First-principles data

crystal, space group, functional, volume [Å^3/atom]
Mo2Al4O9, "P-3c1, #165", DFT-HSE06, 9.3
Ca3RuO6, R-3, DFT-r2SCAN, 13.7
Ni4Ta3Si2, "Cmcm, #63", DFT-r2SCAN, 12.8
La3Sb5O12, "I-43m, #217", DFT-HSE06, 17.5
Ru3Ge, "P63/mmc, #194", DFT-r2SCAN, 13.8
InTi4N3, P63/mmc, DFT-r2SCAN, 11.8
V2CuAg5O8, "P1, #1", DFT-r2SCAN, 13.9
Cu2GeTe3, Imm2, DFT-r2SCAN, 26.8
Al3Hg2Ag3Te8, "P-4, #81", r2SCAN+rVV10, 31.3
PdMg7Ca24O32, "C2/m, #12", PBE0, 12.8
Cu14Ni15HfH16, "P4, #75", DFT-r2SCAN, 8.1
HfZrO4 (HZO), "P2/c, #13", DFT-r2SCAN, 12.4